| Crystal | Space group | System | lab value | Method | Remark | Result |
|---|---|---|---|---|---|---|
| Ag2GaAlS4 | I-4 | temperature: 300, mass of: Al, mass: 69.7 | - | Boltzmann equation in r²SCAN, with Al's mass set to 69.7 | - | coherence fraction κC/(κP + κC) at 300 K from r2SCAN BTE calculations with one element's mass modified 11.61 %; r2SCAN BTE 4ph share of heat-carrying phonon scattering at T = 300 K with mass substitution on one element 32.6 %; Λ50 at 300 K (phonon BTE, r2SCAN, mass of one element changed) 12.7 nm; BTE-calculated LTC along the a axis at 300 K using r2SCAN with one element assigned a different mass 1.06 W/m·K; κL along b at 300 K (r2SCAN, phonon BTE, modified mass for one element) 1.06 W/m·K; c-axis lattice thermal conductivity at 300 K from the Boltzmann transport equation in r2SCAN with the atomic mass of one element altered 0.93 W/m·K |
| Na3LaO3 | Pm-3m | - | - | r²SCANh | without LO-TO splitting | maximum zone-center phonon frequency (no LO-TO splitting) 366 cm-1 |
| titanium cadmium oxide Ti4Cd2O | C2/m, monoclinic | - | - | DFT (r2SCAN) | - | ratio of the second-largest to the largest principal plasma energy 0.91; solar-weighted absorptance of a planar surface 45 %; light transmittance τv of a layer of thickness 200 nm under daylight illumination 0.00 %; quasi-static Q_LSPR (−ε1/ε2) at 555 nm 0.02; power reflection coefficient at 555 nm 52 %; reflectance contrast between polarisations at 555 nm 4 points |
| monoclinic calcium gallate | - | - | - | hybrid DFT (HSE06) | - | theoretical direct band gap 4.88 eV; theoretical band gap with SOC 4.88 eV |
| hafnium nickel phosphide HfNi4P2 | P42/mnm, tetragonal | - | - | the Boltzmann equation for a metal (r²SCAN, scaled by Ziman's formula, with PBEsol's spin-orbit correction) | - | electrical resistivity due to phonon scattering at 77 K in the Ziman approximation, using r2SCAN with any correction for spin-orbit interaction 6.02 μΩ-cm |
| chromium(III) telluride(11-20) slab | P-31c, trigonal | - | - | DFT (r2SCAN) | - | γ_surf 0.6 J/m^2 |
| RbLaS4 | P4/nbm | - | - | strained cells' levels (r²SCAN, without spin-orbit coupling) | - | CBM deformation potential E_def 0.9 eV |
| Al1 C1 Dy1 O1 | R-3m, rhombohedral | - | - | r²SCAN+rVV10 | - | heat of formation -1.9 eV per atom |
| YRh | Cmcm | - | - | r²SCAN+rVV10, from the Fermi surface | - | mean plasma frequency 2.18 eV |
| La2Zn3Al6 | P-62m | - | - | DFT (r2SCAN) | - | mean interband contribution to Im ε between 800 and 2500 nm 24.0; ⟨σ_abs⟩/V over the 700–1350 nm band for a small sphere in H₂O 2.82 μm² per μm³; ⟨σ_abs⟩/V over the 400–700 nm band for a small sphere in H₂O 9.4 μm² per μm³ |
| beryllium silicate | R-3, rhombohedral | - | bulk modulus 212.8 GPa (phenacite, single crystal, 298 K, adiabatic) | DFT (r2SCAN) | - | K0 191 GPa |
| Na2MgGeO4 | Pc | - | - | DFT (r2SCAN) | - | heat of formation -2.2 eV per atom |